Calculated properties

Formula; Case; Functional; Remark; Result
diffusion of W along the coincidence interface between Ir(111) and Ti-terminated TiN(111); periodic interface cell with 16:13 surface cells, 13.9° between the lattices, TiN strain 0.8% × 0.8%; GGA-PBEsol; "the same calculation in r2SCAN missed its lab check; an idealized interface; metastable, as the host can rebuild around the defect"; "activation energy Q for diffusion parallel to [-101], incl. any defect formation 4.67 eV; activation energy Q for diffusion parallel to [1-21], incl. any defect formation 4.67 eV; activation energy in the easiest direction minus the bulk value -0.49 eV; lowest grain-boundary diffusion activation energy relative to bulk, including the segregation energy -0.31 eV"
Pt diffusion in bulk fcc Ir; -; r²SCAN; this method missed its lab check; activation energy for diffusion (including any defect formation energy) 4.16 eV
H diffusion along the coincidence interface of Mo(110) with two sheets of graphene; graphene strained by -0.1% and -2.6% to fit a 16:22 surface-cell match at 6.2° rotation; rev-vdW-DF2; "the same calculation in r2SCAN missed its lab check; an idealized interface"; "activation energy Q for diffusion parallel to [-111], incl. any defect formation 0.80 eV; activation energy Q for diffusion parallel to [1-12], incl. any defect formation 0.80 eV; activation energy in the easiest direction minus the bulk value 0.64 eV; lowest grain-boundary diffusion activation energy relative to bulk, including the segregation energy -0.35 eV"
Pt diffusion along the coincidence interface of Cu(111) with bcc Ta(110); 14:10 surface cells in registry, relative rotation 10.2°, tantalum strained by 3.1% and -2.7%; r²SCAN; "this method missed its lab check; an idealized interface; may depend on the cell's width"; "activation energy Q for diffusion parallel to [-101], incl. any defect formation 1.74 eV; activation energy Q for diffusion parallel to [1-21], incl. any defect formation 1.74 eV; activation energy in the easiest direction minus the bulk value -0.57 eV; lowest grain-boundary diffusion activation energy relative to bulk, including the segregation energy -1.30 eV"
Si diffusion along the coherent interface of Rh(111) with Ru(0001); 1:1 surface cells in registry, relative rotation 0°, ruthenium strained by -0.6% and -0.6%; GGA-PBEsol; "the same calculation in r2SCAN missed its lab check; an idealized interface"; "activation energy Q for diffusion parallel to [-101], incl. any defect formation 3.04 eV; activation energy Q for diffusion parallel to [1-21], incl. any defect formation 3.04 eV; activation energy in the easiest direction minus the bulk value -0.20 eV; lowest grain-boundary diffusion activation energy relative to bulk, including the segregation energy -0.17 eV"
Co diffusion along the coincidence interface of Cu(111) with Si-terminated 3C-SiC(111); matched at 13:9 surface cells, rotated by 13.9°, SiC strained by -1.4% and -1.4%; GGA-PBEsol; "the same calculation in r2SCAN missed its lab check; an idealized interface"; "activation energy Q for diffusion parallel to [-101], incl. any defect formation 2.18 eV; activation energy Q for diffusion parallel to [1-21], incl. any defect formation 2.18 eV; activation energy in the easiest direction minus the bulk value -0.18 eV; lowest grain-boundary diffusion activation energy relative to bulk, including the segregation energy -0.64 eV"
Mg diffusion along the coincidence interface of Cu(111) with Ta-terminated WC-type TaN(0001); matched at 4:3 surface cells, rotated by 30°, TaN strained by -0.6% and -0.6%; GGA-PBEsol; "the same calculation in r2SCAN missed its lab check; an idealized interface"; "activation energy Q for diffusion parallel to [-101], incl. any defect formation 1.34 eV; activation energy Q for diffusion parallel to [1-21], incl. any defect formation 1.34 eV; activation energy in the easiest direction minus the bulk value -0.54 eV; lowest grain-boundary diffusion activation energy relative to bulk, including the segregation energy -0.57 eV"
H diffusion along the coincidence interface of Ru(0001) with TiN(001); periodic interface cell with 16:11 surface cells, 4.3° between the lattices, TiN strain 3.1% × -0.2%; GGA-PBEsol; "the same calculation in r2SCAN missed its lab check; an idealized interface"; "activation energy Q for diffusion parallel to [2-1-10], incl. any defect formation 0.52 eV; activation energy Q for diffusion parallel to [01-10], incl. any defect formation 0.52 eV; activation energy in the easiest direction minus the bulk value -0.07 eV; lowest grain-boundary diffusion activation energy relative to bulk, including the segregation energy -0.21 eV"
Si migration along the Σ9 (114)[1-10] symmetric tilt GB of bcc W; -; RPBE; the same calculation in r2SCAN missed its lab check; activation energy Q for diffusion parallel to [1-10], incl. any defect formation 1.90 eV
H diffusion along the coincidence interface of Mo(110) with Si-terminated 3C-SiC(111); matched at 6:5 surface cells, rotated by 19.5°, SiC strained by 2.3% and 0.2%; r²SCAN; "this method missed its lab check; an idealized interface"; "activation energy Q for diffusion parallel to [-111], incl. any defect formation 0.49 eV; activation energy Q for diffusion parallel to [1-12], incl. any defect formation 0.49 eV; activation energy in the easiest direction minus the bulk value 0.32 eV; lowest grain-boundary diffusion activation energy relative to bulk, including the segregation energy -0.43 eV"
Ar grain-boundary diffusion in fcc Rh along the Σ5 (210)[001] symmetric tilt boundary; -; r²SCAN; this method missed its lab check; "activation energy Q for diffusion parallel to [001], incl. any defect formation 2.15 eV; activation energy Q for diffusion parallel to [1-20], incl. any defect formation 2.67 eV"
Nb self-diffusion along the Σ3 (112)[1-10] symmetric tilt grain boundary in bcc Nb; -; GGA-PBEsol; the same calculation in r2SCAN missed its lab check; "activation energy Q for diffusion parallel to [1-10], incl. any defect formation 3.15 eV; activation energy Q for diffusion parallel to [11-1], incl. any defect formation 2.93 eV"
Co diffusion along the Σ7 (21-30)[0001] symmetric tilt grain boundary in hcp Ru; -; RPBE; "the same calculation in r2SCAN missed its lab check; may depend on the cell's width"; "activation energy Q for diffusion parallel to [0001], incl. any defect formation 1.99 eV; activation energy in the easiest direction minus the bulk value -2.59 eV; lowest grain-boundary diffusion activation energy relative to bulk, including the segregation energy -3.01 eV"
Mn diffusion along the coincidence interface of Cu(111) with two sheets of 2H-MoS2; periodic interface cell with 19:12 surface cells, 6.6° between the lattices, MoS2 strain -0.2% × -0.2%; r²SCAN+rVV10; "the same calculation in r2SCAN missed its lab check; an idealized interface"; "activation energy Q for diffusion parallel to [-101], incl. any defect formation 1.29 eV; activation energy Q for diffusion parallel to [1-21], incl. any defect formation 1.29 eV; activation energy in the easiest direction minus the bulk value -0.72 eV; lowest grain-boundary diffusion activation energy relative to bulk, including the segregation energy -0.77 eV"
N diffusion along the coincidence interface of Cu(111) with Ta-terminated trigonal Ta2N(0001); matched at 13:9 surface cells, rotated by 13.9°, Ta2N strained by -1.2% and -1.2%; r²SCAN; "this method missed its lab check; an idealized interface; some host atoms leave their sites in the lowest form; may depend on the cell's width"; "activation energy Q for diffusion parallel to [-101], incl. any defect formation 1.26 eV; activation energy Q for diffusion parallel to [1-21], incl. any defect formation 1.26 eV; activation energy in the easiest direction minus the bulk value 0.18 eV; lowest grain-boundary diffusion activation energy relative to bulk, including the segregation energy -2.45 eV"
Zr diffusion along the bcc Mo Σ3[1-10](112) STGB; -; RPBE; the same calculation in r2SCAN missed its lab check; "activation energy Q for diffusion parallel to [1-10], incl. any defect formation 3.60 eV; activation energy Q for diffusion parallel to [11-1], incl. any defect formation 3.65 eV; activation energy in the easiest direction minus the bulk value -0.29 eV; lowest grain-boundary diffusion activation energy relative to bulk, including the segregation energy -0.33 eV"
O diffusion along the Σ19 (331)[1-10] symmetric tilt grain boundary in fcc Cu; -; RPBE; the same calculation in r2SCAN missed its lab check; "activation energy Q for diffusion parallel to [1-10], incl. any defect formation 0.14 eV; activation energy Q for diffusion parallel to [11-6], incl. any defect formation 1.01 eV; activation energy in the easiest direction minus the bulk value -0.33 eV; lowest grain-boundary diffusion activation energy relative to bulk, including the segregation energy -1.22 eV"
Te diffusion along the coincidence interface of Rh(111) with Al-terminated α-Al2O3(0001); matched at 3:1 surface cells, rotated by 30°, Al2O3 strained by -2.2% and -2.2%; GGA-PBEsol; "the same calculation in r2SCAN missed its lab check; an idealized interface; the cell's two interfaces act on each other across the thin layer"; "activation energy Q for diffusion parallel to [-101], incl. any defect formation 2.10 eV; activation energy Q for diffusion parallel to [1-21], incl. any defect formation 2.10 eV; activation energy in the easiest direction minus the bulk value -1.40 eV; lowest grain-boundary diffusion activation energy relative to bulk, including the segregation energy -2.19 eV"
Al self-diffusion along the coincidence interface of Al(111) with N-terminated TiN(111); periodic interface cell with 13:12 surface cells, 16.1° between the lattices, TiN strain -1.7% × -1.7%; RPBE; "the same calculation in r2SCAN missed its lab check; an idealized interface; the clean interface may be only metastable"; "activation energy Q for diffusion parallel to [-101], incl. any defect formation 0.79 eV; activation energy Q for diffusion parallel to [1-21], incl. any defect formation 0.79 eV; activation energy in the easiest direction minus the bulk value -0.45 eV"
oxygen diffusion along the CSL heterointerface of Mo(110) and N-terminated TaN(0001) in the WC structure; periodic interface cell with 15:14 surface cells, 0.4° between the lattices, TaN strain 1.4% × -0.7%; RPBE; "the same calculation in r2SCAN missed its lab check; an idealized interface; metastable, as the host can rebuild around the defect"; "activation energy Q for diffusion parallel to [-111], incl. any defect formation 2.00 eV; activation energy Q for diffusion parallel to [1-12], incl. any defect formation 1.66 eV"
Mn diffusion along the coherent interface of Cu(111) with two sheets of h-BN; periodic interface cell with 1:1 surface cells, 0° between the lattices, BN strain 0.7% × 0.7%; rev-vdW-DF2; "the same calculation in r2SCAN missed its lab check; an idealized interface"; "activation energy Q for diffusion parallel to [-101], incl. any defect formation 1.49 eV; activation energy Q for diffusion parallel to [1-21], incl. any defect formation 1.49 eV; activation energy in the easiest direction minus the bulk value -0.32 eV; lowest grain-boundary diffusion activation energy relative to bulk, including the segregation energy -0.32 eV"
H grain-boundary diffusion in fcc Ag along the Σ5 (210)[001] symmetric tilt boundary; -; GGA-PBEsol; the same calculation in r2SCAN missed its lab check; "activation energy Q for diffusion parallel to [001], incl. any defect formation 0.15 eV; activation energy Q for diffusion parallel to [1-20], incl. any defect formation 0.18 eV; activation energy in the easiest direction minus the bulk value -0.11 eV; lowest grain-boundary diffusion activation energy relative to bulk, including the segregation energy -0.26 eV"
H diffusion along the symmetric tilt grain boundary of hcp Ti with boundary plane (11-21) and tilt axis [1-100]; -; GGA-PBEsol; the same calculation in r2SCAN missed its lab check; "activation energy Q for diffusion parallel to [1-100], incl. any defect formation 0.30 eV; activation energy Q for diffusion parallel to [11-2-6], incl. any defect formation 0.32 eV; activation energy in the easiest direction minus the bulk value -0.23 eV; lowest grain-boundary diffusion activation energy relative to bulk, including the segregation energy -0.02 eV"
diffusion of Ge along the coincidence interface between Rh(111) and Ti-terminated TiN(111); periodic interface cell with 16:13 surface cells, 13.9° between the lattices, TiN strain -0.4% × -0.4%; GGA-PBEsol; "the same calculation in r2SCAN missed its lab check; an idealized interface; metastable, as the host can rebuild around the defect"; "activation energy Q for diffusion parallel to [-101], incl. any defect formation 3.08 eV; activation energy Q for diffusion parallel to [1-21], incl. any defect formation 3.08 eV; activation energy in the easiest direction minus the bulk value -0.37 eV; lowest grain-boundary diffusion activation energy relative to bulk, including the segregation energy -0.48 eV"